Computed values

A surface Hf atom (bonded to 6 O, and to I of the adsorbate; 1.5 Å below the adsorbate-free surface's top heavy atom) beside the adsorbed product of the step O-HfI3* + H2O → O-HfI2(OH)* + HI (earlier: HfI4 binds at O-H and loses I as HI) on OH-terminated m-HfO2(-111) (terminal OH: 2.3 nm⁻², bridging OH: 2.3 nm⁻²) (adsorption density 0.76 nm⁻²) was studied in HSE06 ΔSCF on r2SCAN+rVV10 geometries (remark: its lab check passed, but had no case like this; the product may have lower forms; less sure for a transition metal in a compound), where its Hf 4f7/2 binding energy shift relative to the substrate peak equals 0.31 eV. Within HSE06 ΔSCF on r2SCAN+rVV10 geometries, a Hf atom (bonded to 4 O, and to O of the surface) of intact adsorbed Hf(OEt)4 on α-cristobalite SiO2(101) with 4.9 single silanols per nm² (coverage 0.61 per nm²) (remark: not checked against measurements; at best metastable, as a reacted form is lower; less sure for a transition metal in a compound) is found to have a core-level Hf 4f7/2 binding-energy shift (relative to Hf bonded to 4 O in gaseous Hf(OEt)4) of 0.18 eV.